Calculated properties

r2SCAN+rVV10 with HSE06 band edges run on rhombohedral Bi₃SbTe₆ in No. 166, Au in an interstitial position (Auᵢ), ordered phase of the alloy (remark: a lower state may be missing; a charge may not be stable; a further charge may be stable; this method missed its lab check) finished: highest stable defect charge state = 1 e, lowest thermodynamically stable charge state = -1 e
HSE06 run on InAl3P4 in P-43m, Bi on Al's site, an ordered alloy finished: highest stable defect charge state = 2 e, lowest thermodynamically stable charge state = 0.00 e
DD-RSH-CAM run on ZrSiO4 in I41/amd, interstitial F (remark: a lower state may be missing; a further charge may be stable; this method missed its lab check) finished: highest stable defect charge state = 1 e, lowest thermodynamically stable charge state = -1 e
r2SCAN+rVV10 with HSE06 band edges run on tetragonal Al₂SbAs in No. 115, Cl at the Sb position (Cl_Sb), ordered phase of the alloy (remark: a further charge may be stable) finished: highest stable defect charge state = 2 e, lowest thermodynamically stable charge state = 0.00 e
r2SCAN with HSE06 band edges run on cubic scandium(III) oxide, Pt in an interstitial position (Ptᵢ) (remark: a further charge may be stable; a lower state may be missing) finished: highest stable defect charge state = 4 e
DD-RSH-CAM run on orthorhombic zirconium oxide in No. 29, Sn at the Zr position (Sn_Zr) (remark: a further charge may be stable) finished: highest stable defect charge state = 0.00 e, lowest thermodynamically stable charge state = -2 e
HSE06 run on α-bismuth triselenide, B at the Se position (B_Se), substitutional site 3a, coordination number 6 with Bi ligands, mean bond length at the site 3.07 Å (remark: a further charge may be stable; this method missed its lab check) finished: highest stable defect charge state = 5 e
HSE06 run on cubic boron arsenide in No. 216, Ba at the B position (Ba_B) (remark: not checked against measurements) finished: highest stable defect charge state = 1 e, lowest thermodynamically stable charge state = -1 e